Calculations on Sc on Al's site in AlSb (F-43m) with r2SCAN+rVV10 yield a Bader charge on Sc for defect charge state q = 0 of 1.59 e.

Calculations on a top Sc atom (originally bonded to 5 F) carrying 2 OiPr (the surface has 2 F fewer) on ScF3(100) at its fivefold site (1.62 nm² cell) with r2SCAN+rVV10 (remark: a state may be metastable; includes a rearrangement of the surface) yield a Bader partial charge on the scandium atom of 2.23 e, a total Bader charge on the ligands of -1.29 e, an outward displacement of the Sc atom of 0.06 Å, a shortest bond length between the Sc atom and the surface of 2.02 Å and a number of bonds still linking the Sc atom to the surface of 4.